DFT results

* SnCSi [P3m1, trigonal], point defect Sb_Sn (4-fold site), 1 in 8: LDA (remark: doubtful: it includes the strain energy of another functional's geometry) substitution energy 1.57 eV
* Ru8CuAl7 [I4/mmm], In substituting for Al (site 2 of 3), 1 in 14: r2SCAN substitution energy 2.11 eV